Calculated properties

α-cristobalite SiO$_{2}$(101) slab bearing 4.9 single silanols (≡Si-OH) per square nanometer of surface, band of the O-H stretch of OH bonded to Si (one mode per cell) at the reacting site before the step O-SiMe3* + ZnEt2 → O-ZnEt* + SiMe3Et (earlier: SiMe3(NMe2) binds at O-H and loses NMe2 as HNMe2), in-plane cell area of 1.6 nm²; PBEsol (remark: such values missed their lab check in r2SCAN+rVV10); harmonic normal-mode frequency 3651 1/cm
bare Ge(100), with buckled dimers (p(2×2)), band of the Mo-O stretch of O bonded to Ge and Mo (one mode per cell) at the reacting site before the step MoO2Cl* → MoO2* + Cl* (earlier: MoO2Cl2 dissociates at its bond to Cl), 1.3 nm² cell; r2SCAN+rVV10; harmonic normal-mode frequency 696 1/cm
otherwise hydrogen-terminated Si(110) surface, band of the Si-Cl stretch of Cl bonded to Si (one mode per cell) at the reacting site before the step Cl* + H* → HCl(g) (at two bonded surface atoms (Si-Cl and Ge-H)), in-plane cell area of 1.3 nm²; r2SCAN+rVV10; harmonic normal-mode frequency 509 1/cm; harmonic wavenumber after deuteration (H → D) 514 1/cm
amorphous InGaZnO4 with 6.9 OH per nm², band of the symmetric C-H stretch of CH2 bonded to C and Zn (one mode per cell) at the reacting site before the step O-H* + O-ZnEt* → (O)2Zn* + C2H6 (earlier: ZnEt2 binds at O-H and loses Et as C2H6), 1.2 nm² cell; r2SCAN+rVV10 (remark: such values missed their lab check in r2SCAN+rVV10; one small patch, and a learned potential made the glass); harmonic normal-mode frequency 3018 1/cm; Morse-corrected vibrational frequency 2886 1/cm; harmonic wavenumber after deuteration (H → D) 2193 1/cm